{"compound": "Co4NiPtCu2", "space_group": "P2/m", "system": "1 + 1 superlattice", "method": "LDA", "D(E) averaged from about 0.4 eV below to about 0.4 eV above EF [states/eV per atom]": 1.250, "spin polarization near the Fermi level [%]": -62.60, "largest local spin magnetic moment μ_spin [μ_B]": 1.672}
{"compound": "Ti2MoWSe8", "space_group": "P-6m2", "system": "2 + 2 superlattice", "method": "r2SCAN", "D(E) averaged from about 0.4 eV below to about 0.4 eV above EF [states/eV per atom]": 0.282}
{"compound": "SnPbGeSi", "space_group": "P-4m2", "system": "4 + 4 superlattice", "method": "PBE", "remark": "doubtful: the k-mesh, or the interpolation on it, may be too coarse", "D(E) averaged from about 0.4 eV below to about 0.4 eV above EF [states/eV per atom]": 0.096}
{"compound": "MgCuCo2N", "space_group": "No. 123", "system": "2:2 superlattice", "method": "rSCAN", "D(E) averaged from about 0.4 eV below to about 0.4 eV above EF [states/eV per atom]": 0.511, "spin polarization near the Fermi level [%]": -52.33, "largest local spin magnetic moment μ_spin [μ_B]": 1.928}